Simulation summary

| compound | system | functional | remark | result |
|---|---|---|---|---|
| 4H-SiC | carbon monovacancy paired with a boron-for-silicon substitution, 4H polytype, charge 0, spin 1/2, on the hexagonal site of C and the quasi-cubic site of Si, about Cs symmetry, nucleus: Si with 3 C at 1.88 to 1.93 Å, 3.11 Å from the atom with the most spin, mean of 2 alike | PBEsol on HSE06 geometries | - | net spin on the atom (in its Voronoi cell) 0.091 electrons |
| Rh_1 on Cu(110) | - | transition-state theory on PBEsol with r2SCAN+rVV10's prefactor | the same calculation in r2SCAN+rVV10 missed its lab check on barriers | rate per path of hopping in the easiest direction (25 °C) 90000 s⁻¹; rate per path of hopping in the easiest direction (100 °C) 2.8e+06 s⁻¹; rate per path of hopping in the easiest direction (250 °C) 1.4e+08 s⁻¹; rate per path of hopping in the easiest direction (400 °C) 1.2e+09 s⁻¹ |